Computed values

1. β-Si3N4(0001) (NH2: 6.0 nm⁻², NH: 6.0 nm⁻²), band of the bend of NH bonded to two Si (the higher in wavenumber of 2 such; one mode per cell) at the reacting site before the step N-MoF5* + NH3 → N-MoF4(NH2)* + HF (earlier: MoF6 binds at N-H and loses F as HF; one surface proton had also moved), computational cell 1.5 nm² in area: rev-vdW-DF2 (remark: such values missed their lab check in r2SCAN+rVV10) harmonic wavenumber 1202 cm-1
2. (101)-oriented alpha-cristobalite SiO2 with 4.9 Q3 Si-OH surface sites per nm², band of the torsion of CH3 bonded to N (mixed with the skeletal bend at Hf bonded to three N and two O; skeletal bend at N bonded to two C and Hf; one mode per cell) at the reacting site after the step O-H* + HfCp(NMe2)3 → O-Hf(NMe2)3* + CpH, computational cell 1.6 nm² in area: rev-vdW-DF2 (remark: such values missed their lab check in r2SCAN+rVV10; the product may have lower forms; less sure, as it couples to atoms that were held) harmonic wavenumber 287 cm-1
3. wurtzite aluminum nitride, Sc-N pair (Sc_Al–N_i), charge -1, Cs symmetry, local vibrational mode: the 2nd highest of 2, mainly a stretch of Al-N: RPBE at r2SCAN's lattice (remark: may lie within the host's longitudinal optical band) harmonic wavenumber 892 cm-1
4. cubic yttrium(III) oxide (No. 206), O-O pair (O_i–O_i), charge -2, C1 symmetry, local vibrational mode: the 4th highest of 4, mostly of atoms other than the defect's O and O: r²SCAN (remark: its lab check passed, but had no case like this; may lie within the host's longitudinal optical band) harmonic wavenumber 628 cm-1, harmonic wavenumber (¹⁸O in place of ¹⁶O at both of the defect's O) 626 cm-1
5. otherwise H-covered Si(111), band of the symmetric Si-H stretch of SiH2 bonded to two Si (one mode per cell) at the reacting site after the step Si2H6(g) → Si2H5* + H* (at two neighbouring top atoms (bare Si and bare Si)), 1.2 nm² cell: r2SCAN+rVV10 (remark: the product may have lower forms) harmonic wavenumber 2173 cm-1, anharmonic wavenumber (Morse estimate) 2096 cm-1, harmonic wavenumber with D in place of H 1555 cm-1
6. Ru(0001), with a quarter layer of O in hcp hollows (2×2), band of the antisymmetric C-H stretch of CH3 bonded to N (the 2nd highest in wavenumber of 3 such; 2 modes per cell) at the reacting site after the step Hf(NMe2)4 → Hf(NMe2)3* + NMe2*, computational cell 1.0 nm² in area: rev-vdW-DF2 (remark: such values missed their lab check in r2SCAN+rVV10; the product may have lower forms) harmonic wavenumber (intensity-weighted mean) 2912 cm-1
7. OH-covered monoclinic HfO2(-111) (2.3 terminal OH nm⁻², 2.3 bridging OH nm⁻²), band of the rock of CH2 bonded to two C (mixed with the rock of CH3 bonded to C; one mode per cell) at the reacting site after the step O-H* + Ru(EtCp)(dmpd) → O-Ru(EtCp)* + Hdmpd (dmpd = 2,4-dimethylpentadienyl), computational cell 1.3 nm² in area: rev-vdW-DF2 (remark: such values missed their lab check in r2SCAN+rVV10; the product may have lower forms) harmonic wavenumber 768 cm-1
8. Mo(110)-(2×1)-O with O in threefold hollows at half-monolayer coverage, band of the torsion of CH3 bonded to N (one mode per cell) at the reacting site after the step SiMe3(NMe2) → SiMe3* + NMe2*, computational cell 1.1 nm² in area: r2SCAN+rVV10 (remark: such values missed their lab check in r2SCAN+rVV10; the product may have lower forms) harmonic wavenumber 325 cm-1, harmonic wavenumber with D in place of H 289 cm-1
9. wurtzite GaN (P63mc), Be on Ga's site next to Si on Ga's site, charge 0, Cs symmetry, local vibrational mode: the 3rd highest of 9, mainly a stretch of N-Si: PBEsol at r2SCAN's lattice (remark: may lie within the host's longitudinal optical band) harmonic wavenumber 744 cm-1
10. boron nitride (No. 216), Mg-H pair (Mg_B–H_i), charge -2, Cs symmetry, local vibrational mode: the 2nd highest of 3, a bend or wag of H across its bond to B: PBEsol at r2SCAN's lattice harmonic wavenumber 2061 cm-1